Simulation summary

| Crystal | Space group | Case | Method | Remark | Result | experimental value |
|---|---|---|---|---|---|---|
| Pb$_4$TiIr$_3$O$_{14}$ | R-3m | point defect V$_{\mathrm{O}}^{0}$, at the O-rich extreme | DFT (r2SCAN) | - | formation enthalpy -0.6 eV | - |
| cubic lanthana | - | - | hybrid DFT (HSE06) | - | calculated minimum direct energy gap 5.09 eV | La2O3 (C-form, Ia-3): optical gap = 5.6 eV (film, onset of strong absorption, UV absorption edge) |
| HfZr2CTe | Cmcm | - | DFT (r2SCAN) | - | mean atomic volume 19 Å³ per atom | - |
| Dy$_3$Sc$_2$Ga$_3$O$_{12}$ | I4$_1$/acd | - | DFT (r2SCAN) | 4f moments left out | net magnetization 0.0 μB per atom | - |
| Ti$_3$Os$_5$Ge$_2$(312) surface | I4/m | - | DFT (r2SCAN) | - | surface energy σ 2.7 J m-2 | - |
| Dy$_{31}$SbO$_{48}$ | R3 | - | DFT (r2SCAN) | - | mean atomic volume 15 Å³ per atom | - |
| Zn$_3$AsTe$_2$ | P-3m1 | - | r²SCAN+rVV10 | - | mean atomic volume 26 Å³ per atom | - |
| La$_2$Po$_2$O$_7$ | Fd-3m | - | DFT (r2SCAN) | - | formation enthalpy -2.3 eV per atom | - |
| LiPt$_3$ | I4/mmm | - | DFT (r2SCAN) | - | net magnetization 0.0 μB per atom | - |
| Al$_{36}$IrB$_{11}$N$_{48}$ | P1 | - | DFT (r2SCAN) | - | mean atomic volume 10 Å³ per atom | - |
| δ-molybdenum mononitride | P6$_3$mc | - | DFT (PBEsol) | - | formation enthalpy -0.6 eV per atom | MoN (phase not stated): formation enthalpy = -70 kJ/mol |
| GeMoO4 | Cmmm | - | r²SCAN+U | - | energetic preference for ferromagnetism over the lowest-lying alternative ordering -159 meV per magnetic atom | - |